Calculated properties

PBE0-D3(BJ)//ωB97X-D3(BJ) run on the gas-phase protolysis TiCpCl2F + HF → TiCpClF2 + HCl (remark: the same calculation in ωB97M-V missed its lab check on transition metals' reaction enthalpies) finished: ΔrH(298 K) = -13.1 kJ mol⁻¹
rev-vdW-DF2 run on the reaction SiH3N(CH3)2* → N(CH3)2* + SiH3* on Si-terminated TaSi2(10-12) precovered with 7.9 Br per nm², 1.53 nm² cell (remark: the layer has a lower arrangement that the search missed; the saddle has no imaginary mode on a rigid slab; the surface itself rearranges; the layer rearranges into a higher form than its reference, and a lower one may exist; may include a further rebuilding of the surface; a lower path, on which other bonds change too, may exist) finished: r(N···Si) of the scissile bond in the transition structure = 2.19 Å, q_Bader(ads) at the TS = -0.53 e, ΔZPE‡ (forward) = 0.03 eV
RPBE on rescaled r2SCAN geometries run on Zn (zinc metal) (#194), cleavage along the (112̄0) plane, stepped cut, 4.52 × 9.84 Å cell (remark: not checked against measurements; may depend on the slab's thickness) finished: relaxed cleavage energy (sum over both faces, most stable structure found in r2SCAN) = 1.089 J/m²
DFT-r2SCAN run on copper at the Σ9 (114)[11̄0] symmetric tilt grain boundary in bcc tungsten, one impurity atom per 0.85 nm² (remark: only its sign was checked against measurements) finished: Rice-Wang change in cleavage work per impurity atom (negative when embrittling), impurity left in place on cleavage = -0.92 eV, solute-induced change in work of separation, without solute migration to a more stable surface site = -0.17 J/m²
DD-PBE0 on HSE06 geometries run on HfZrO₄ (hafnium zirconate) (#7), oxygen vacancy complexed with a tantalum atom occupying a hafnium lattice site, polar orthorhombic phase, Hf and Zr in alternate (001) planes, charge -2, spin 1/2, on the O site with 1 Hf and 2 Zr at a mean 2.11 Å, about C1 symmetry, nucleus: Zr with 6 O at 2.03 to 2.31 Å, 3.06 Å from the atom with the most spin (remark: hardly checked against measurements for such a metal; the isotropic part lacks core polarization) finished: axial hyperfine parameter b of ⁹¹Zr (defined by A∥ = a + 2b) = -6.42 MHz
r2SCAN with HSE06 band edges run on luzonite-type Ga₃AlAs₄, chromium atom occupying an aluminum lattice site, atomically ordered alloy (remark: less sure for a partly filled d or f shell; this method missed its lab check) finished: (+/0) level relative to the valence band maximum = 0.42 eV, (+/0) level's depth below the conduction band minimum = 1.25 eV, (0/-) level relative to the valence band maximum = 0.96 eV, (0/-) level's depth below the conduction band minimum = 0.71 eV
r2SCAN+rVV10 run on individual Ru atom on an uncovered InP(110) substrate, not restricted to non-reactive adsorption (remark: this method missed its lab check; it reacts with the surface, and a lower structure may well be missing) finished: binding energy relative to the free atom (positive = bound) = 4.90 eV
optB86b-vdW on r2SCAN geometries run on Nb (columbium) (#229), vacancy-mediated silver diffusion, occupying the Nb lattice site, associated with a missing Nb atom (remark: not checked against measurements) finished: 3D migration barrier = 0.84 eV, highest saddle-point energy for solute jumps, relative to the most stable solute–vacancy pair = 0.84 eV, solute–vacancy binding enthalpy at 0 K (positive when the pair is bound) = 0.19 eV
r2SCAN+rVV10 run on β-phase Si₃N₄(0001) with 6.0 Si-H and 6.0 NH per square nanometre, etch step (*N)2(*NH)SiH + HF(g) + H2O(g) → (*N)2SiHF···*NH2 + H2O(g) (HF adding across the Si-N back bond (to *NH), with H2O as the proton's relay), in-plane cell area of 1.50 nm² finished: ΔZPE‡ (relative to the adsorbed state) = -0.05 eV, zero-point energy correction to the TS energy with respect to the isolated reactants = 0.14 eV, ZPE correction to the coadsorption energy of both molecules before reaction = 0.19 eV, zero-point vibrational energy (ZPVE) correction to the reaction energy, with reactants and products at infinite separation = 0.17 eV
DFT-r2SCAN run on zinc-blende GaAs (F-43m), As on Ga's site next to C on As's site, in its lowest form at each charge finished: lowest principal value of the defect elastic dipole, q = +1, Fermi energy at the valence-band maximum (expansion positive) = -10.9 eV, intermediate principal component of the defect elastic dipole in charge state +1, Fermi energy at the valence-band maximum, positive for a defect that expands the host = -10.3 eV, largest principal value of the elastic dipole tensor in charge state +1 with the Fermi level at the VBM (positive for lattice expansion) = -10.3 eV
DFT-HSE06 run on hexagonal lanthanum sesquioxide (#164), antimony atom occupying a lanthanum lattice site, M_tot = 0 μ_B at q = 0, M_tot = 1 μ_B at q = -1 (remark: one charge is never the lowest (negative U); such energies were too low in their lab check) finished: vertical photoionisation energy for electron release from charge state -1 = 2.71 eV
LAK on r2SCAN geometries run on Ga-Zn-O in the amorphous phase (Ga:Zn at. ratio 5:1), Ga atom (with a share of the trapped electrons; neighbours O at 1.90, 1.93 and 1.94 Å; nearest metal Ga at 2.63 Å; 1.68 Å from the defect) at an O vacancy (charge 0; the missing O was bonded to 3 Ga; nearest metals Ga at 1.6 Å, Ga at 1.7 Å, Ga at 2.3 Å, Ga at 3.2 Å and Ga at 3.3 Å) (remark: such values missed their lab check; a learned potential made the glass; includes a lasting rearrangement of the glass) finished: ⁷¹Ga quadrupolar coupling constant C_Q = -17.2 MHz, EFG asymmetry parameter η = 0.37
r2SCAN+rVV10//rev-vdW-DF2 run on reaction ZrF* + H* → Zr* + HF* on Si-terminated ZrSi2(021) (axes c < a < b) (remark: the same calculation in rev-vdW-DF2 missed its lab check; the saddle is only one stage's, and another may be higher; DFT didn't follow the whole path) finished: Ea relative to separately adsorbed reactants = 2.76 eV
DFT-r2SCAN run on non-crystalline In–Ga–Zn oxide with [In]:[Ga]:[Zn] = 2:3:1, Ga atom (bonded to 4 O; to 5 O without the defect; 3.16 Å from the defect) at an O vacancy with one H 2.9 Å away (charge -1; as H on metal; the missing O was bonded to 2 In and 2 Ga; the metals nearest to the vacant site are Zn at 0.9 Å, In at 2.2 Å, In at 2.4 Å, Ga at 2.6 Å and Zn at 3.4 Å) (remark: not checked against measurements; a learned potential made the glass; metals trap two of the electrons, and in HSE06 such forms are almost never as stable as charge +1; without the cell's charged background, about 0.2 eV higher per unit of positive charge; with the core hole its sign may differ) finished: initial-state Ga 1s core-level binding energy shift relative to the Ga average in the defect-free film = 0.22 eV, Ga 1s BE shift (initial state only, same atom, defective minus pristine) = 0.19 eV
r2SCAN ΔSCF run on amorphous In-Ga-Zn oxide (In:Ga:Zn = 4:1:1), In atom (with a share of the trapped electrons; neighbours O at 2.17, 2.18, 2.20 and 2.26 Å; H at 2.12 Å; nearest metal In at 2.69 Å; 1.79 Å from the defect) at an O vacancy holding one H (charge -1; as H on metal; the missing O was bonded to 4 In; nearest metals In at 1.8 Å, In at 2.1 Å, In at 2.5 Å, In at 2.5 Å and Ga at 3.4 Å) (remark: not checked against measurements; a learned potential made the glass; it may ionize in a larger cell; metals trap two of the electrons, and in HSE06 such forms are almost never as stable as charge +1; without the cell's charged background, about 0.2 eV higher per unit of positive charge) finished: XPS chemical shift ΔEb of the In 3d level relative to its mean in the defect-free film = -0.04 eV
r2SCAN molecular dynamics run on bare Ge(100) p(2x2) slab with tilted dimers, one impact of a neutral 50 eV Ar atom, normal incidence, aimed 0.1 Å from the topmost Ge atom, impact parameters 0.10 Å to top-layer Ge and 1.87 Å to Ge lying 1.6 Å below the top, slab temperature 0 K, depth measured from the topmost host atom (negative above it) (remark: one trajectory, not a mean) finished: slab kinetic energy at 0.8 fs = 0.00 eV, slab kinetic energy at 5 fs = 0.00 eV, slab kinetic energy at 9.2 fs = 0.00 eV, slab kinetic energy at 13.5 fs = 0.06 eV, slab kinetic energy at 18.2 fs = 3.49 eV, slab kinetic energy at 20.3 fs = 15.37 eV
r2SCAN+rVV10 run on surface-fluorinated (1̄11)-oriented monoclinic HfO₂ (fluorine areal density 18.3 nm⁻²), surface Hf atom (bonded to 4 O and 4 F; 2.4 Å below the adsorbate-free surface's top heavy atom; one of 3 alike) beside intact adsorbed Ta(NMe2)5, 0.76 nm⁻² coverage (remark: the surface is metastable, as it has a lower form; a bond of the surface opens) finished: shortest Hf–O bond length = 1.98 Å, d_max(Hf–O) = 2.26 Å, shortest Hf–F bond length = 2.10 Å, d_max(Hf–F) = 2.57 Å
transition-state theory on rev-vdW-DF2 with r2SCAN+rVV10's prefactor run on individual S atom on an uncovered InAs(110) substrate (remark: the same calculation in r2SCAN+rVV10 missed its lab check on barriers) finished: rate constant k_hop(25 °C) per path, easiest direction = 0.13 s⁻¹, rate constant k_hop(100 °C) per path, easiest direction = 75 s⁻¹, rate constant k_hop(250 °C) per path, easiest direction = 110000 s⁻¹, rate constant k_hop(400 °C) per path, easiest direction = 6.2e+06 s⁻¹
HSE06//r2SCAN+rVV10 run on initially bare rutile TiO2(110), after adsorbing 7.8 HBr per nm², removal of one surface atom as TiBr4(g), 1.15 nm² cell (remark: not checked against measurements; a rebuilt layer, which a real surface needn't reach; an upper bound; sensitive to the slab's thickness) finished: energy cost of removal at the easiest site found, with any ligands abstracted from the surface = 0.64 eV
DFT-PBEsol run on SiO₂(101) (α-cristobalite, 4.9 single silanols/nm²), band of the O-H stretch of weakly hydrogen-bonded OH bonded to Si (the higher in wavenumber of 2 such; 2 modes per cell) at the reacting site before the step O-SiMe3* + BCl3 → O-BCl2* + SiMe3Cl (earlier: SiMe3(NMe2) binds at O-H and loses NMe2 as HNMe2), simulation cell of 1.6 nm² finished: d_avg of the bonds involved in the stretching mode = 0.980 Å
RPBE//r2SCAN+rVV10 run on clean Au(111) surface after uptake of 20.6 Cl atoms/nm², reaction 1/2 Cl2(g) → Cl(surface), cell area 0.87 nm² (remark: r2SCAN+rVV10 missed its lab check; a lower structure may exist; a rebuilt layer, which a real surface needn't reach) finished: mean ΔE_rxn from zero up to this coverage = -0.26 eV, incremental reaction energy, averaged from 13.7 per nm² up to this coverage = -0.08 eV
HSE06 ΔSCF on r2SCAN+rVV10 geometries run on fluorinated wurtzite ZnO(10-10), with 11.9 F per nm², surface Zn atom (bonded to 2 F and O, and to Cl of the adsorbate; 1.2 Å below the adsorbate-free surface's top heavy atom) beside reacted ZrCl4 (split into Cl3F2Zr (with F2 from the slab, on O and Zn) and Cl (on Zn)), coverage 0.75 per nm² (remark: its lab check passed, but had no case like this; the surface is metastable, as it has a lower form; other products may be lower) finished: EB(Zn 2p3/2) − EB(substrate Zn 2p3/2) = 0.80 eV
r2SCAN molecular dynamics run on clean Pt(111) + 1.2 Cl/nm², recoil ejection of Cl from the surface, outermost Cl atom with 3 Cl-Pt bonds to the surface, 3.014 eV recoil along the outward surface normal, 0.80 nm² cell, 0 K, single trajectory finished: maximum restoring force F_max on Cl = 1.76 eV/Å, vertical rise Δz of Cl at maximum force = 0.83 Å, polar ejection angle θ as the Cl clears the surface = 1 °, lateral KE of the ejected Cl as it comes clear = 0.00 eV, total kinetic energy of the slab atoms at the moment the Cl comes clear = 0.16 eV, largest substrate-atom displacement u_max at the instant the emitted Cl gets clear = 0.18 Å
DFT-HSE06 run on diamond cubic Si (Fd-3m), Be on Si's site, charge -1, spin 1/2, about Cs symmetry, nucleus: Si with 4 Si at 2.36 to 2.37 Å, 3.91 Å from the atom with the most spin, mean of 2 alike (remark: probably depends on the cell's size; the isotropic part lacks core polarization) finished: Si-29 contact hyperfine constant = -7.60 MHz, b(²⁹Si) (A∥ = a + 2b) = -4.36 MHz
PBEsol on HSE06 geometries run on wurtzite GaN (P63mc), Li on Ga's site next to Mn on Ga's site, charge 0, spin 1, about Cs symmetry, nucleus: Ga with 4 N at 1.87 to 2.04 Å, 3.21 Å from the atom with the most spin, mean of 2 alike (remark: the isotropic part lacks core polarization) finished: Fermi contact term for ⁶⁹Ga = 23.7 MHz, axial hyperfine coupling constant b of ⁶⁹Ga (with A∥ = a + 2b) = 2.18 MHz
harmonic transition-state theory on optB88-vdW//rev-vdW-DF2 run on reaction Ni(dmap)2* + H* → Ni(dmap)* + Hdmap* on Ni/Si-terminated NiSi(111), Hdmap: 1-dimethylamino-2-propanol, dmap: 1-dimethylamino-2-propoxide (remark: the same calculation in rev-vdW-DF2 missed its lab check on barriers; the saddle is only one stage's, and another may be higher; the barrier may be far too high, as the path may not begin at the reactant's lowest pose; DFT didn't follow the whole path) finished: log10 of the forward rate constant in site⁻¹ s⁻¹ at 200 °C and unit coverages = -21.2, log10 of the forward rate constant in site⁻¹ s⁻¹ at 300 °C and unit coverages = -15.4, log10 of the forward rate constant in site⁻¹ s⁻¹ at 400 °C and unit coverages = -11.2
r2SCAN + defect scattering theory run on Al8Mo3 (C2/m), interstitial N next to a vacancy of Al, vacancy on the 4i Al site whose nearest neighbor is Al at 2.68 Å, cell with β = 101° (remark: not checked against measurements; only the initial slope, as a whole at.% may add far less) finished: isotropic average of the dilute-limit defect resistivity per at.% = 1840 μΩ cm per at.%, a-axis residual resistivity per atomic percent in the dilute limit = 1330 μΩ cm per at.%, dilute-limit defect resistivity per at.% for current along b = 2770 μΩ cm per at.%, dilute-limit defect resistivity per at.% for current along c = 1490 μΩ cm per at.%
DFT-r2SCAN run on amorphous In-Ga-Zn oxide (In:Ga:Zn = 1:1:4), O atom (bonded to 4 Zn; 3.53 Å from the defect) at an O vacancy (charge +2; the missing O was bonded to 4 Zn; nearest metals Zn at 1.9 Å, Zn at 2.0 Å, Zn at 2.2 Å, Zn at 2.5 Å and Zn at 3.4 Å) (remark: such values missed their lab check; a learned potential made the glass; includes a lasting rearrangement of the glass) finished: ¹⁷O quadrupole coupling constant (C_Q) = 2.60 MHz, EFG asymmetry parameter η = 0.28
LAK on r2SCAN geometries run on non-crystalline In–Ga–Zn oxide with [In]:[Ga]:[Zn] = 3:2:1, Zn atom (bonded to 4 O; 3.80 Å from the defect) at an O vacancy holding two H (charge +2; as one H on metal and a hydroxyl; the missing O was bonded to 1 In, 1 Ga and 1 Zn; nearest metals Zn at 1.9 Å, Ga at 1.9 Å, In at 2.3 Å, Ga at 3.3 Å and In at 3.7 Å) (remark: such values missed their lab check; a learned potential made the glass) finished: nuclear quadrupole coupling constant C_Q of ⁶⁷Zn = -18.7 MHz
r2SCAN+rVV10 run on shorted PbZr₀.₅Ti₀.₅O₃-based FeCAP (P4mm phase, (001) orientation) with Pd(001) electrodes, 17 cation planes thick, ending in (Zr,Ti)O2, ordered alloy, fcc Pd strained to fit the film, abrupt single-domain model, at the interface that the polarization points away from (remark: not checked against measurements) finished: 2D density of O(film)···Pd(electrode) close contacts = 12.6 per nm², minimum distance between O in the film and Pd in the electrode = 2.08 Å, interatomic distance averaged over O(film)···Pd(electrode) contacts = 2.08 Å, 2D density of Zr(film)···Pd(electrode) close contacts = 12.6 per nm², minimum distance between Zr in the film and Pd in the electrode = 3.06 Å, interatomic distance averaged over Zr(film)···Pd(electrode) contacts = 3.06 Å
PBE0-D3(BJ)/SMD//B3LYP-D4 run on wet chemical oxidation of the In-N bond in InN (cluster model InCl₂(H₂O)-NH₂) by aqueous Br₂, stepwise oxidation mechanism, 3 additional explicit waters, etchant concentration 1 mol/L (remark: this method missed its lab check; rough, as its top isn't a saddle; the metal has fewer neighbors than in many solids, so may react far more easily than its film; the metal may hold too few waters; ωB97M-V's barriers on metals are below measured ones) finished: Δ‡G at 25 °C (greatest increase from the reactants or any preceding local minimum) = 71.3 kJ mol⁻¹, per-bond log10 TST rate (rate in s⁻¹) for 1 M etchant at T = 25 °C = 0.3
r2SCAN+rVV10 run on M-phase (P21/c) ZrO₂ (1̄11) film with 6 layers of metal ions and vacuum on both sides, with 2 H2O taken up on each face, doped with 1 La for Zr and 1 interstitial H per 44 Å² cell, dopants in the second cation layer (remark: not checked against measurements; sensitive to the arrangement of H; the k-mesh can miss a band edge) finished: ionisation energy I for the face near the dopant sites = 6.39 eV, E_vac − E_VBM at the far surface = 6.63 eV, surface electron affinity on the side of the slab closer to the dopants = 2.16 eV, χ (surface far from the dopants) = 2.40 eV, computed energy gap (counting any surface states) = 4.23 eV